We ran DFT (r2SCAN) on AuCuK$_{2}$O$_{4}$ [Amm2] and found that its enthalpy of formation is -1.02 eV/atom.
We ran hybrid DFT (HSE06) on GaAl5N6 [P3m1] and found that its computed bandgap is 4.10 eV.
We ran DFT (PBEsol) on Mg2Hg2SSeTe2 [Cmm2] and found that its bulk elastic modulus is 44 GPa.
When CaF$_{6}$VZn [P312] (in the SrVZnF$_{6}$ lattice) is calculated with DFT (r2SCAN), the magnetic moment per atom is 0.33 μ_B/atom.
When AlAs$_{5}$In$_{4}$ [I$\bar{4}$m2] is calculated with r²SCAN+D3(BJ)-ATM (remark: doubtful: it includes the strain energy of another functional's geometry), the enthalpy of formation is -0.41 eV/atom.
When Ti$_{2}$W$_{7}$ [P$\bar{3}$m1] is calculated with EAM (force field), the bulk elastic modulus is 238 GPa.
We ran DFT (r2SCAN) on HfZr$_{2}$ [P6/mmm] and found that its lattice parameter a is 5.008 Å, its lattice constant c is 3.127 Å, its mass per unit volume is 8.823 g/cm3, its mean NN distance is 2.970 Å, its minimum first-shell coordination distance d$_{min}$ of Zr is 2.892 Å and its largest Zr–ligand distance in the first coordination shell is 3.287 Å.
When AgC$_{2}$GaV$_{4}$ [P$\bar{6}$m2] is calculated with PET-OMAD-S (machine-learned potential), the bulk elastic modulus is 165 GPa.
When CaKO$_{4}$RbSn [P2/m] ((001) in-plane biaxial strain of -3%) is calculated with PBEsol+D3, the E$_{strain}$ is 18.31 meV per atom and the average in-plane stress (tensile positive) is -6.847 GPa.
We ran DFT (r2SCAN) on GaNbRu$_{3}$Ti [Amm2] and found that its electronic DOS in a window of about ±0.2 eV centered on the Fermi energy is 0.168 states/eV per atom.
We ran hybrid DFT (HSE06) on GaIn$_{2}$N$_{4}$Sc [C2/m] and found that its computed bandgap is 1.97 eV.
When CoPdZr$_{4}$ [P4/mmm] is calculated with hybrid DFT (HSE06), the electronic DOS in a window of about ±0.2 eV centered on the Fermi energy is 0.556 states/eV per atom, the spin polarisation in the vicinity of the Fermi level is -3.53 % and the largest single-site spin moment (m$_{max}$) is 1.798 Bohr magnetons.
We ran DFT (r2SCAN) on Cd$_{4}$MgTe$_{5}$ [I$\bar{4}$m2] and found that its average electron effective mass is 0.12 m₀.
We ran AM05 on Ag$_{4}$GeSe$_{6}$Si [Cm] (remark: doubtful: it includes the strain energy of another functional's geometry) and found that its enthalpy of formation is -0.18 eV/atom.
We ran DFT (PBEsol) on Bi$_{2}$F$_{8}$Zn [C2/m] and found that its bulk elastic modulus is 68 GPa.
We ran HSEsol on CuInPt$_{2}$ [Fm$\bar{3}$m] and found that its V/N is 15.1 Å3/atom.